r2SCAN+rVV10 predicts that AlBiGe (I4/mmm, no. 139) has a volume of 25 Å³/atom.

r2SCAN predicts that FeHf2N5Zr (Cm, no. 8) has a volume of 12 Å³/atom.

r2SCAN+U predicts that FeMg2Mo2O8Sc (Pmma, no. 51) has a volume of 12 Å³/atom.

r2SCANh gives AlLi7Mg7P8 (F-43m, no. 216) a volume of 18 Å³/atom.

r2SCAN predicts that B3LuO6 (Pca21, no. 29) has a volume of 8 Å³/atom.

r2SCAN gives GeW2O6 (P42/mnm) a volume of 11 Å³/atom.

r2SCAN gives SrTeF6 (P21/c) a volume of 15 Å³/atom.

r2SCAN gives AuHfO5Sc (P1, no. 1) a volume of 13 Å³/atom.

PBEsol predicts that B4C3Ta2TiW2 (P-6m2, no. 187) has a volume of 10 Å³/atom.

r2SCAN gives La3AgO5 (P21/m) a volume of 17 Å³/atom.

vdW-DF3-opt2 gives Ge2Sb2Se3Te2 (P3m1, no. 156) a volume of 27 Å³/atom.

r2SCAN gives SrZn3O4 (P3121) a volume of 13 Å³/atom.

r2SCAN gives Mo6FeCo2B6 (Immm) a volume of 10 Å³/atom.

r2SCAN+rVV10 predicts that CoGaNb4Te4 (Ibam) has a volume of 24 Å³/atom.

r2SCAN gives N4TiZr2 (Fd-3m, no. 227) a volume of 13 Å³/atom.

r2SCAN+rVV10 gives HfInTe5Y (P21/m, no. 11) a volume of 34 Å³/atom.

r2SCAN gives AlFeH6Na (P312, no. 149) a volume of 9 Å³/atom.

r2SCAN+rVV10 gives AgBiO4Ru (Pnma, no. 62) a volume of 13 Å³/atom.

r2SCAN predicts that ScZrTa2Fe8 (P3m1) has a volume of 14 Å³/atom.

r2SCAN+U predicts that CrMn2O6Os (R3, no. 146) has a volume of 11 Å³/atom.

r2SCAN predicts that Sc7N (P63/mmc) has a volume of 21 Å³/atom.

r2SCAN+rVV10 predicts that BiMoS3 (P3, no. 143) (no spin) has a volume of 23 Å³/atom.

r2SCAN predicts that CaInSi2Ti (Cmc21, no. 36) has a volume of 21 Å³/atom.

r2SCAN+U predicts that F13Fe3Mn2 (Cmmm, no. 65) has a volume of 13 Å³/atom.

r2SCAN+rVV10 predicts that CoCu2GeAs3 (P-1) has a volume of 16 Å³/atom.

r2SCAN+rVV10 gives Al5C3 (P31m, no. 157) (no spin) a volume of 13 Å³/atom.

r2SCAN gives Cu3Ga (I4/mmm) (no spin) a volume of 12 Å³/atom.

r2SCAN+rVV10 predicts that Bi2IrO7 (Imma, no. 74) has a volume of 14 Å³/atom.

r2SCAN predicts that Co3MoNi3 (P21/m, no. 11) has a volume of 11 Å³/atom.

r2SCAN predicts that Sr5Sn2Ge (I4/mcm) has a volume of 36 Å³/atom.

r2SCAN+rVV10 predicts that SnNb2O5 (C2/m) has a volume of 15 Å³/atom.

r2SCAN predicts that Ge3MoN3 (P63/mmc, no. 194) has a volume of 13 Å³/atom.